* the reaction Ta((CH3)3CN)(N(CH3)2)2* → Ta(N(CH3)2)2* + (CH3)3CN* on N-terminated ε-TaN(10-11): rev-vdW-DF2 (remark: the saddle has no imaginary mode on a rigid slab) tantalum-nitrogen distance in the activated complex (bond being broken) 3.40 Å, total net Bader charge of the adsorbed species in the TS geometry -0.37 e, ZPE correction to the forward barrier -0.01 eV